DFT results

Calculations on a free-standing (111) film of 4 cation layers cut from cubic (Fm-3m) HfO2 (bare, held to its symmetry) with r2SCAN+rVV10 (remark: not checked against measurements; keeps its phase only while its symmetry is held; the k-mesh can miss a band edge) yield an ionization energy averaged over both surfaces of 7.24 eV, a mean electron affinity of the two faces of 2.66 eV and a theoretical bandgap (counting any surface states) of 4.6 eV.
Calculations on a t-Hf$_{0.5}$Zr$_{0.5}$O$_2$ (100) slab in vacuum (P42/nmc, 8 cation layers) (indices based on a 3.6 × 3.6 × 5.2 Å unit cell, alternating Hf/Zr layers, 3 NH substituted for O per 37 Å² on each side) with one-shot HSE06 on r2SCAN+rVV10 orbitals and geometries (remark: this method missed its lab check; it may have no barrier to the lower form; sensitive to the arrangement of H; only metastable; the k-mesh can miss a band edge) yield an E$_{vac}$ − E$_{VBM}$(bulk) averaged over both surfaces of 6.19 eV.
With one-shot HSE06 on r2SCAN+rVV10 orbitals and geometries, we obtain for a freestanding ZrO$_2$ membrane with (100) faces and 6 cation layers, derived from the monoclinic P21/c polymorph (H$_2$O adsorbed on both faces, 1 per 28 Å² on each) (remark: not checked against measurements; sensitive to the arrangement of H; the k-mesh can miss a band edge) an ionization energy averaged over both surfaces of 7.67 eV, a mean electron affinity of the two faces of 2.23 eV and a theoretical bandgap (counting any surface states) of 5.5 eV.